First-principles data

Crystal	Symmetry	Functional	Resistivity at 300 K [μΩ cm]
LaV2Si2C	P4/mmm	r2SCAN meta-GGA	41.7